reaction Ru(C6H6)* + O* → Ru(cyclo[CCHCHCHCHCH])* + OH* on Ru(0001)
functional: harmonic transition-state theory on rev-vdW-DF2
remark: this method missed its lab check on barriers; an adsorbate's ring lies on the surface, and has nearly left its metal
log10 kb (s⁻¹ per site, unit coverages) at 300 °C: 2.4

amorphous In-Ga-Zn-O (In:Ga:Zn = 3:2:1), O atom (neighbours Ga at 1.90 Å (which has 5 O), Zn at 1.93 Å (4 O), Zn at 1.97 Å (5 O), In at 2.64 Å (5 O); 2.66 Å from the defect) at an O vacancy (charge +2; the missing O was bonded to 2 In, 1 Ga and 1 Zn; nearest metals In at 2.4 Å, In at 2.5 Å, Ga at 2.6 Å, Zn at 2.9 Å and Zn at 3.0 Å)
functional: HSE06 ΔSCF on r²SCAN geometries
remark: not checked against measurements; a learned potential made the glass; without the cell's charged background, about 0.2 eV higher per unit of positive charge
EB(O 1s) − ⟨EB(O 1s, defect-free film)⟩: 0.10 eV

amorphous In-Ga-O with In:Ga = 1:5, O atom (bonded to 4 Ga; 3.25 Å from the defect) at an O vacancy holding two H (charge +2; as one H on metal and a hydroxyl; the missing O was bonded to 1 In and 2 Ga; nearest metals Ga at 1.8 Å, Ga at 1.9 Å, In at 2.3 Å, Ga at 3.1 Å and Ga at 3.3 Å)
functional: r2SCAN meta-GGA
remark: not checked against measurements; a learned potential made the glass; without the cell's charged background, about 0.2 eV higher per unit of positive charge; with the core hole its sign may differ
initial-state oxygen 1s core-electron binding energy minus its mean value in the film without defects: 0.49 eV
defect-induced initial-state shift in the O 1s binding energy of the same atom: 0.07 eV

orthorhombic hafnium oxide (HfO₂) [#29], silicon-on-hafnium substitution next to a carbon-on-oxygen substitution, charge +1, spin 1/2, on the O site with 4 Hf at a mean 2.18 Å, about C1 symmetry, nucleus: Hf with 7 O at 2.03 to 2.27 Å, 3.47 Å from the atom with the most spin
functional: DD-PBE0 on HSE06 geometries
remark: the electron may be partly the host's own; the isotropic part lacks core polarization
isotropic hyperfine coupling constant of ¹⁷⁷Hf: 15.0 MHz
dipolar ¹⁷⁷Hf hyperfine coupling constant T (A∥ = a_iso + 2T): 1.17 MHz

amorphous In-Ga-Zn-O (In:Ga:Zn = 5:1:3), O atom (bonded to 2 In and 2 Zn; 3.14 Å from the defect) at an O vacancy (charge 0; the missing O was bonded to 2 In and 2 Zn; nearest metals Zn at 1.6 Å, Zn at 1.7 Å, In at 2.0 Å, In at 2.3 Å and Ga at 3.3 Å)
functional: r2SCAN meta-GGA
remark: such values missed their lab check; a learned potential made the glass; the structure isn't a minimum in HSE06
¹⁷O quadrupolar coupling constant C_Q: 2.30 MHz
η (EFG): 0.26

amorphous Ga-Zn-O with Ga:Zn = 2:1, O atom (bonded to 1 Ga and 2 Zn; 2.53 Å from the defect) at an O vacancy (charge 0; the missing O was bonded to 2 Ga and 1 Zn; nearest metals Ga at 1.4 Å, Ga at 1.7 Å, Zn at 2.3 Å, Ga at 3.1 Å and Ga at 3.1 Å)
functional: r2SCAN meta-GGA
remark: not checked against measurements; a learned potential made the glass; with the core hole its sign may differ
initial-state oxygen 1s core-electron binding energy minus its mean value in the film without defects: -1.03 eV
defect-induced initial-state shift in the O 1s binding energy of the same atom: 0.35 eV

wurtzite GaN [P63mc], Mn on Ga's site next to interstitial H, charge +1, spin 2, about Cs symmetry, nucleus: N with 4 Ga at 1.98 to 2.02 Å and 1 Mn at 2.43 Å, 2.43 Å from the atom with the most spin
functional: PBEsol on HSE06 geometries
¹⁴N isotropic hyperfine coupling constant: 7.64 MHz
¹⁴N anisotropic hyperfine constant b (A∥ = a + 2b): 0.97 MHz
¹⁴N quadrupole coupling constant e²qQ/h: 0.47 MHz
local spin population from Voronoi analysis: 0.087 electrons

hafnon (HfSiO₄), phosphorus-on-silicon substitution next to a fluorine-on-oxygen substitution, most stable configuration of each charge state
functional: HSE06 hybrid DFT
remark: not checked against measurements
minimum eigenvalue of the elastic dipole tensor P(q = -4), electron chemical potential at the VBM (positive for a defect that expands the host): 18.7 eV
intermediate principal double-force moment of the defect (elastic dipole, positive = expansive), charge -4, Fermi level at the top of the valence band: 26.5 eV
elastic dipole tensor, max. principal value (q = -4, EF at VBM, > 0 for expansion): 36.9 eV

amorphous InGaZnO4 (cooled at 3 K/ps), O atom (bonded to 2 In, 1 Ga and 1 Zn; 2.70 Å from the defect) at an O vacancy with one H 3.4 Å away (charge -1; as H on metal; the missing O was bonded to 2 Ga and 2 Zn; the metals nearest to the vacant site are Zn at 1.3 Å, Zn at 1.6 Å, Ga at 2.3 Å, In at 2.8 Å and Ga at 3.2 Å)
functional: LAK on r²SCAN geometries
remark: such values missed their lab check; a learned potential made the glass; it may ionize in a larger cell; metals trap two of the electrons, and in HSE06 such forms are almost never as stable as charge +1
¹⁷O quadrupolar coupling constant C_Q: 3.51 MHz

TiSi₂O₆ in non-crystalline form, one HCl molecule
functional: transition-state theory on r²SCAN+rVV10
remark: not checked against measurements; a learned potential made the glass; may hold only below about 10^5 Pa; for the intact gas, which may also react with the glass; uncertain by an order of magnitude or more; a real film may be far more permeable; in some cells counted from a lower form of the glass
log10 of the permeability coefficient in mol/(m·s·Pa) at infinite dilution and 25 °C, median over 5 simulation cells: -39.7

zb-Al₀.₆₇Sc₀.₃₃N supercell whose cation sublattice is 8.33% titanium and whose anion sublattice is 8.33% carbon, fully relaxed Al₂₈Sc₁₆Ti₄C₄N₄₄ supercell, one special quasi-random structure
functional: DFT-LDA
remark: not checked against measurements
unit-cell parameter a: 4.525 angstrom

bare TiN (100) substrate, C atom (bonded to O and S, and to N of the surface) of intact adsorbed COS, adsorbed at an areal density of 0.86/nm²
functional: RPBE ΔSCF on r²SCAN+rVV10 geometries
remark: its lab check passed, but had no case like this
BE(C 1s) relative to the Fermi edge with single-line experimental calibration: 286.76 eV

CH₃CH* → CH₂CH* + H* on Ir(100)
functional: harmonic transition-state theory on RPBE//rev-vdW-DF2
log10(k1/s⁻¹), forward step, T = 200 °C: 6.4
log10(k1/s⁻¹), forward step, T = 300 °C: 7.5
log10(k1/s⁻¹), forward step, T = 400 °C: 8.3
log10 kb (s⁻¹ per site, unit coverages) at 300 °C: 4.2

orthorhombic hafnium silicide (HfSi₂) [#63], C49 structure, axes c < a < b, in tension along [100], other stresses relaxed
functional: r2SCAN meta-GGA
remark: past the first instability in r2SCAN
stiffness of the softest long-wavelength acoustic mode at a tensile strain of 12.5%: 30.7 GPa
stiffness of the softest long-wavelength acoustic mode at a tensile strain of 20%: -31.1 GPa

free-standing α-PbO₂-type (Pbcn) GeO₂(001) slab with 8 cation layers, indexed with a = 4.3 Å, b = 5.3 Å, c = 4.8 Å, no adsorbates
functional: one-shot HSE06 on r²SCAN+rVV10 orbitals and geometries
remark: this method missed its lab check; the k-mesh can miss a band edge
ionisation energy from the bulk band edge (mean of both faces): 9.93 eV

bare Cu(111) surface, C atom (bonded to H and 2 C) of intact adsorbed 2,2,6,6-tetramethyl-3,5-heptanedione (enol), adsorbed at an areal density of 0.67/nm²
functional: RPBE ΔSCF on r²SCAN+rVV10 geometries
remark: not checked against measurements
core-level C 1s binding-energy shift (relative to C bonded to H and 2 C in gaseous Hthd, after adding the adsorbate-free surface's work function): -0.76 eV